1. monoclinic La3Te2O [C2/m, monoclinic]: BEEF-vdW V/N 28.0 A^3/atom
2. rhombohedral MgCd3S2Se2 [R-3m, rhombohedral]: DFT (r2SCAN) crystal density 5.774 g/cm³, avg. NN distance r_NN 2.742 Å, a-axis length 3.896 Å, cell parameter along the c axis 38.31 Å, mean Cd-site bond distance (CN = 6) 2.790 Å
3. tetragonal ZrZnIn2 [P4/mmm, tetragonal]: r2SCAN+SOC ΔH_f -0.36 eV per atom
4. titanium dioxide(B), uniaxial strain ∥ [001]: +1%: PET-OMAD-S (machine-learned potential) strain energy per atom 0.704 meV atom⁻¹, σ (uniaxial, tension positive) 1.941 GPa